First-principles data

formula, symmetry, case, theory, remark, ΔE_sub [eV]
triclinic Ga2InTeSe2, "P1, No. 1", "Br_Se (site 4 of 4), 1 of 12 replaced", r²SCAN+D3(BJ)-ATM, -, 1.01
rhombohedral NiIr4, "R-3m, No. 166", "Cu_Ni, 1 of 7 replaced", PET-OMat-S (machine-learned potential), -, 0.17
chalcopyrite AgGaS2, I-42d, "P substituting for Ag, 1 in 10", r2SCAN, -, 2.76
trigonal ordered CdSe0.125Te0.875, "P3m1, No. 156", "P_Se, 1 of 4 replaced", r2SCAN, -, 2.20
LiNbO3-type SnZnO3, -, "Ir_Sn, 1 of 8 replaced", LDA, doubtful: it includes the strain energy of another functional's geometry, 3.91
tetragonal CoMg4, "I4/m, No. 87", "Li_Mg, 1 of 20 replaced", PBEsol, -, 0.23
monoclinic HfSe3, "P21/m, No. 11", "Ni_Se (site 1 of 3), 1 of 24 replaced", r2SCAN, doubtful: it includes the strain energy of another functional's geometry, 0.96
Si2GeSn, Pmm2, "Bi substituting for Sn (next to 2 Ge and 2 Sn), 1 in 8", r²SCAN+SOC, doubtful: it includes the strain energy of another functional's geometry, 0.99
tetragonal SnAg2Au, "P4/mmm, No. 123", "Cu_Ag, 1 of 16 replaced", PBEsol, -, 0.28
orthorhombic GaZn5Mn2, "Pbam, No. 55", "In_Ga, 1 of 4 replaced", PET-OMat-S (machine-learned potential), -, 0.77
cubic AlCo2Si, "Fm-3m, No. 225", "As_Si, 1 of 8 replaced", HSE06, doubtful: it includes the strain energy of another functional's geometry, 1.25
A15 AuTa3, "Pm-3n, No. 223", "Fe_Ta, 1 of 24 replaced", r2SCAN, -, 0.50
monoclinic Cu3PSSe3, "Cm, No. 8", "Bi_Se (site 1 of 2), 1 of 12 replaced", r2SCAN, -, 1.58
monoclinic Y2C3N6, "C2/m, No. 12", "Sn_Y, 1 of 6 replaced", HSE06, -, 7.29
tetragonal AlNaI4, "I-4, No. 82", "Si_Al, 1 of 8 replaced", HSE06, -, 3.01
triclinic ordered PtSe1.6Te0.4, "P-1, No. 2", "Cl_Se (site 1 of 4), 1 of 16 replaced", r2SCAN, doubtful: it includes the strain energy of another functional's geometry, 0.33
Ti4SiC2S, P-6m2, "B substituting for C, 1 in 8", HSE06, -, 0.86
cubic AlCr4V, "F-43m, No. 216", "W_Cr, 1 of 16 replaced", vdW-DF-cx, doubtful: it includes the strain energy of another functional's geometry, 0.79
trigonal PtTiS4, "P-3m1, No. 164", "Rh_Pt, 1 of 6 replaced", r²SCAN+D3(BJ)-ATM, -, 0.11
spinel TiS2, -, "Ta_Ti, 1 of 16 replaced", r2SCAN, -, 0.60
hexagonal PbCsCO3F, "P-6m2, No. 187", "Ge_C, 1 of 6 replaced", rev-vdW-DF2, doubtful: it includes the strain energy of another functional's geometry, 1.72
trigonal In2Ag7Au3, "P3m1, No. 156", "Zn_Ag (site 1 of 7), 1 of 28 replaced", PBEsol, doubtful, -0.07
tetragonal AlAu3Mn2, "P4mm, No. 99", "Ag_Au (next to 4 Al, 1 Au and 5 Mn), 1 of 12 replaced", r2SCAN, -, 0.78
hexagonal NiMoAs, "P-62m, No. 189", "Ge_As (3-fold site), 1 of 9 replaced", SG4, doubtful: it includes the strain energy of another functional's geometry, -0.12